At the GGA-PBEsol level, 2H-aluminum phosphide (+3.38% shear strain between [11-20] and [0001]) shows a lowest optical phonon at the zone centre (negative if imaginary) of 97.83 cm⁻¹, a mean electronic relative permittivity of 8.428 and a long-wavelength refractive index (mean over directions) of 2.903. When unstrained AlP (F-43m) is measured, the electronic permittivity is 7.5 (300 K). When unstrained AlP (zincblende, F-43m) is measured, the refractive index is 3 (at 500 nm).

According to PET-MAD-S 1.6 (machine-learned potential), Sc3In2AlN6 (P3m1) has a lowest optical phonon at the zone centre (negative if imaginary) of 57.81 cm⁻¹.